Simulation summary

Q: What does rev-vdW-DF2 give for an ordered monolayer of the carboxylic acid C11H5F17O2 (R-COOH → RCOO* + H*, R = 1H,1H,2H,2H-perfluorodecyl, H* on a surface anion) on α-Al2O3 (surface orientation (0001), no adsorbates) (surface density 2.04 molecules per nm², 2 in each cell) (remark: not checked against measurements; a surface atom has sunk, which raises the work function, and another form may be as low)?
A: The reaction energy per molecule relative to the uncoated surface and gas-phase molecules (negative = favorable) is -3.13 eV and the reaction energy per unit area relative to the uncoated surface and gas-phase molecules (negative = favorable) is -6.4 eV/nm².

Q: What does rev-vdW-DF2 give for an ordered monolayer of the thiol C12H23F3S (R-SH → RS* + ½ H2, R = 12,12,12-trifluorododecyl) on pristine Cu(100) (surface density 4.51 molecules per nm², 2 in each cell) (remark: not checked against measurements; without the metal adatoms that real thiolates bind)?
A: The reaction energy per molecule relative to the uncoated surface and gas-phase molecules (negative = favorable) is -2.40 eV and the reaction energy per unit area relative to the uncoated surface and gas-phase molecules (negative = favorable) is -10.8 eV/nm².

Task: estimate the r²SCAN+rVV10 on rev-vdW-DF2 geometries result for an ordered monolayer of the phosphonic acid C11H25O4P (R-PO(OH)2 → RPO3H* + ½ H2, R = 11-hydroxyundecyl) on pristine Mo(110) (surface density 4.77 molecules per nm², 1 in each cell) (remark: not checked against measurements).
Answer: reaction energy per molecule relative to the uncoated surface and gas-phase molecules (negative = favorable) -4.05 eV and surface work function prior to functionalisation 4.76 eV

Task: estimate the r²SCAN+rVV10 on rev-vdW-DF2 geometries result for an ordered monolayer of the phosphonic acid C12H27O3P (R-PO(OH)2 → RPO3H* + ½ H2, R = dodecyl) on pristine Co(0001) (surface density 3.17 molecules per nm², 1 in each cell) (remark: not checked against measurements).
Answer: reaction energy per molecule relative to the uncoated surface and gas-phase molecules (negative = favorable) -2.71 eV and surface work function prior to functionalisation 5.11 eV

Task: estimate the rev-vdW-DF2 result for an ordered monolayer of the thiol C6H5F9S (R-SH → RS* + ½ H2, R = 1H,1H,2H,2H-perfluorohexyl) on bare Ag(111) (2.78 molecules per nm², 1 per cell) (remark: not checked against measurements; without the metal adatoms that real thiolates bind).
Answer: reaction energy per molecule relative to the uncoated surface and gas-phase molecules (negative = favorable) -1.12 eV and reaction energy per unit area relative to the uncoated surface and gas-phase molecules (negative = favorable) -3.1 eV/nm²

Q: What does BEEF-vdW on rev-vdW-DF2 geometries give for an ordered monolayer of the alcohol C12H26O (R-OH → RO* + H*, R = dodecyl, H* on a surface anion) on (-111) face of bare monoclinic HfO2 (surface density 2.29 molecules per nm², 1 in each cell) (remark: not checked against measurements)?
A: The reaction energy per molecule relative to the uncoated surface and gas-phase molecules (negative = favorable) is -1.95 eV.

Q: What does r²SCAN+rVV10 on rev-vdW-DF2 geometries give for an ordered monolayer of C6H6O (R-OH → RO* + H*, R = phenyl, H* on a surface anion) on bare Cu2O(111) (3.23 molecules per nm², 1 per cell) (remark: not checked against measurements; a non-stoichiometric surface may be more stable; includes a rearrangement of the surface)?
A: The reaction energy per molecule relative to the uncoated surface and gas-phase molecules (negative = favorable) is -1.54 eV.

Task: estimate the optB88-vdW on rev-vdW-DF2 geometries result for an ordered monolayer of the alkyne C20H38 (R-C≡CH → RCC* + ½ H2, R = octadecyl) on pristine Ru(0001) (surface density 3.97 molecules per nm², 1 in each cell) (remark: not checked against measurements).
Answer: reaction energy per molecule relative to the uncoated surface and gas-phase molecules (negative = favorable) -4.49 eV

Task: estimate the rev-vdW-DF2 result for an ordered monolayer of the alcohol C8H18O (R-OH → RO* + H*, R = octyl, H* on a surface anion) on bare anatase TiO2(101) (3.45 molecules per nm², 2 per cell) (remark: not checked against measurements; protons moved, so the layer isn't quite the equation's product).
Answer: reaction energy per molecule relative to the uncoated surface and gas-phase molecules (negative = favorable) -1.46 eV and reaction energy per unit area relative to the uncoated surface and gas-phase molecules (negative = favorable) -5.0 eV/nm²

Q: What does optB88-vdW on rev-vdW-DF2 geometries give for an ordered monolayer of the thiol C10H5F17S (R-SH → RS* + ½ H2, R = 1H,1H,2H,2H-perfluorodecyl) on pristine W(110) (surface density 3.54 molecules per nm², 1 in each cell) (remark: not checked against measurements)?
A: The reaction energy per molecule relative to the uncoated surface and gas-phase molecules (negative = favorable) is -3.45 eV.

Task: estimate the BEEF-vdW on rev-vdW-DF2 geometries result for an ordered monolayer of the alcohol C4H10O (R-OH → RO* + H*, R = butyl, H* on a surface anion) on bare monoclinic WO3(001) (1.84 molecules per nm², 1 per cell) (remark: not checked against measurements; protons moved, so the layer isn't quite the equation's product).
Answer: reaction energy per molecule relative to the uncoated surface and gas-phase molecules (negative = favorable) -1.03 eV

Q: What does BEEF-vdW on rev-vdW-DF2 geometries give for an ordered monolayer of the thiol C8H18S (R-SH → RS* + H*, R = octyl, H* on a surface anion) on (-111) face of bare monoclinic ZrO2 (surface density 4.51 molecules per nm², 2 in each cell) (remark: not checked against measurements; protons moved, so the layer isn't quite the equation's product)?
A: The reaction energy per molecule relative to the uncoated surface and gas-phase molecules (negative = favorable) is -1.07 eV.

Q: What does optB88-vdW on rev-vdW-DF2 geometries give for an ordered monolayer of the alkene C14H25F3 (Si-H* + R-CH=CH2 → Si-CH2CH2R*, R = 12,12,12-trifluorododecyl) on Si(111), with one H on each top Si atom (3.91 molecules per nm², 2 per cell) (remark: not checked against measurements)?
A: The reaction energy per molecule relative to the uncoated surface and gas-phase molecules (negative = favorable) is -2.81 eV.

Q: What does optB88-vdW on rev-vdW-DF2 geometries give for an ordered monolayer of the thiol C6HF5S (R-SH → RS* + ½ H2, R = pentafluorophenyl) on bare Au(111) (3.43 molecules per nm², 2 per cell) (remark: not checked against measurements; without the metal adatoms that real thiolates bind; without the herringbone reconstruction)?
A: The reaction energy per molecule relative to the uncoated surface and gas-phase molecules (negative = favorable) is -0.97 eV.

Q: What does r²SCAN+rVV10 on rev-vdW-DF2 geometries give for an ordered monolayer of the silanetriol C8H20O3Si (O-H* + R-Si(OH)3 → O-Si(OH)2R* + H2O, R = octyl) on 4H-SiC(0001), with one OH on each top Si atom (surface density 4.88 molecules per nm², 2 in each cell) (remark: not checked against measurements; on the hexagonally stacked one of this polytype's two terraces; the silanes aren't cross-linked)?
A: The reaction energy per molecule relative to the uncoated surface and gas-phase molecules (negative = favorable) is -0.46 eV.

Task: estimate the r²SCAN+rVV10 on rev-vdW-DF2 geometries result for an ordered monolayer of the phosphonic acid C12H27O3P (R-PO(OH)2 → RPO3H* + ½ H2, R = dodecyl) on pristine Rh(111) (surface density 4.6 molecules per nm², 2 in each cell) (remark: not checked against measurements).
Answer: reaction energy per molecule relative to the uncoated surface and gas-phase molecules (negative = favorable) -2.65 eV and surface work function prior to functionalisation 5.25 eV

Task: estimate the r²SCAN+rVV10 on rev-vdW-DF2 geometries result for an ordered monolayer of the aminosilane C16H21NSi (O-H* + R-SiMe2(NMe2) → O-SiMe2R* + HNMe2, R = biphenyl-4-yl) on α-quartz SiO2(0001) surface with a geminal silanol density of 9.7 nm⁻² (surface density 3.25 molecules per nm², 2 in each cell) (remark: not checked against measurements).
Answer: reaction energy per molecule relative to the uncoated surface and gas-phase molecules (negative = favorable) -0.56 eV

Q: What does rev-vdW-DF2 give for an ordered monolayer of the thiol C6H6S (R-SH → RS* + ½ H2, R = phenyl) on uncoated TiN(100) substrate (surface density 3.74 molecules per nm², 1 in each cell) (remark: not checked against measurements)?
A: The reaction energy per molecule relative to the uncoated surface and gas-phase molecules (negative = favorable) is -1.57 eV, the reaction energy per unit area relative to the uncoated surface and gas-phase molecules (negative = favorable) is -5.9 eV/nm² and the surface work function prior to functionalisation is 3.20 eV.